Calculated properties

Crystal	Symmetry	Case	Functional	Remark	Result
reaction Sc(cyclo[C(CH2)CHCHCHCH])(MeCp)2* → Sc(MeCp)2* + cyclo[C(CH2)CHCHCHCH]* on Al/Sc-terminated Al3Sc(111)	-	-	r²SCAN+rVV10//rev-vdW-DF2	this method puts whole depositions too far uphill; a bond is so stretched that an adsorbate may be little more than its pieces	energy change of the surface reaction, each species adsorbed on its own -0.43 eV
SiO2 on Si(001) under 1.5% biaxial tension	-	Si atom (bonded to 3 O at 1.61 to 1.63 Å and 1 Si at 2.35 Å; 0.5 Å into the Si from the interface) in a stack	PBEsol ΔSCF on HSE06 geometries	atoms' shifts narrowly missed their lab check; one small model of the interface; the frozen core made Si's shifts 12% too large in test molecules	ΔE$_B$(Si 2p) referenced to the average line position inside the silicon 1.95 eV; initial-state contribution to the Si 2p core-level shift relative to the mean line inside the Si 0.79 eV; total minus initial-state Si 2p core-level shift (both relative to the mean line inside the Si) 1.16 eV
orthorhombic TiAl$_2$	No. 65	titanium monovacancy, a < b setting	RPBE	the same calculation in r2SCAN missed its lab check on diffusion in compounds; a lower path may exist; uses lower magnetic states in which it wasn't relaxed	migration energy along the c axis 2.99 eV; defect formation energy plus migration barrier along the c axis, stoichiometric crystal at 300 °C 4.25 eV; migration energy along c, referenced to the lowest-energy metastable state on the migration path 2.08 eV
gaseous TiCl2I	-	name: dichloroiodotitanium	ωB97M-V//ωB97X-D3(BJ)	unsure, as CCSD(T) disagrees	vertical ionization potential 9.17 eV